zinc-blende ZnTe (RTA, 300 K) was studied in HSE06 (partly with r2SCAN force constants) + Boltzmann transport (3- and 4-phonon and isotope scattering), where its frequency up to which the spectral thermal conductivity integrates to 10% of κ_lat equals 0.53 THz, its frequency up to which the spectral thermal conductivity integrates to 50% of κ_lat equals 0.98 THz and its frequency up to which the spectral thermal conductivity integrates to 90% of κ_lat equals 2.4 THz.
Within harmonic transition-state theory on rev-vdW-DF2, *CH3CH → *CH2CH + *H on theta-CuAl2(001) (Al-terminated) (remark: this method missed its lab check on barriers) is found to have a 200 °C forward rate constant, log10(k/s⁻¹) of -1.1, a 300 °C forward rate constant, log10(k/s⁻¹) of 1.3, a 400 °C forward rate constant, log10(k/s⁻¹) of 2.9 and a lg(k_rev/s⁻¹) at 300 °C, site-normalised, unit coverages of 2.5.
Within LDA on r2SCAN+rVV10 geometries, a shorted capacitor of wurtzite ZnO (0001) between Ir(111) electrodes (8 cation planes thick, fcc Ir strained to fit the film, abrupt single-domain model) (remark: the same calculation in r2SCAN+rVV10 missed its lab check; carriers spilled into the film in r2SCAN+rVV10, so barriers and fields reflect a pinned band edge, not the interface; includes any change in the interface's bonding) is found to have an n-type SBH difference between polarization states (away from minus toward the electrode) of -0.81 eV.
Within r2SCAN+rVV10, the reaction O-SiPh(OMe)2* + H2O + H2O → O-SiPh(OH)(OMe)* + MeOH + H2O (co-reactant's ligand exchange; following O-H* + SiPh(OMe)3 → O-SiPh(OMe)2* + MeOH; the grafted Si is bonded to one O of the surface) on α-cristobalite SiO2(101) surface with a single-silanol density of 4.9 nm⁻² (1.63 nm² slab cell) (remark: not checked against measurements) is found to have a coadsorption energy of the two molecules prior to reaction (negative when bound) of -1.38 eV, a net reaction energy including product desorption, from separated reactants to separated products of 0.05 eV, a ΔE_rxn from the separated reactants to the separated products, at the most favourable site found of -0.05 eV, a reaction energy excluding product desorption (separated reactants to adsorbed products) of -1.12 eV and an E(both gaseous products desorbed) − E(both adsorbed) of 1.16 eV.
Within r2SCAN on r2SCAN+rVV10 geometries, the reaction Si-H + NH3 → Si-NH2 + H2 of one molecule with one Si-H bond in a-SiN:H ([H] = 20 at.%, cell composition Si44N62H26) (3-bond average, typical sites) (remark: barely checked against measurements; the glass is a bond-switching model; probably about 0.2 eV too low, to judge by coupled cluster on molecules; at some sites it includes a lasting rearrangement of the glass) is found to have a ΔE‡ (relative to the separated gas molecule and glass) of 2.13 eV.
O interstitial at the 90° Shockley partial dislocation in Ge (germanium) (Fd-3m, No. 227) (Burgers vector 1/6⟨112⟩, line along ⟨110⟩, glide plane (111), core structure: glide set, with the double-period reconstruction, one defect per 16.1 Å of line) was studied in HSE06 on r2SCAN geometries (remark: not checked against measurements; an electronic state is unsure), where its thermodynamically stable defect charge state at the core, midgap Fermi level equals 0.00 e and its most stable charge state in the bulk with the Fermi level at mid-gap equals 0.00 e.
Within PW6B95-D3(BJ)//ωB97X-D3(BJ), an intermediate in the gas-phase addition of BH3 to VOCl3 to form VH(BH2O)Cl3 (total spin 0, having both the existing and the new bonds) (remark: not checked against measurements) is found to have an enthalpy at 298 K with respect to the infinitely separated reactants of -44.2 kJ mol⁻¹.
Within RPBE//rev-vdW-DF2, Si-terminated TiSi(210) (lattice constants b < c < a) with adsorbed CH (remark: the same calculation in rev-vdW-DF2 missed its lab check) is found to have a formation energy ΔE_f with respect to gaseous CH4 and H2 of 1.60 eV.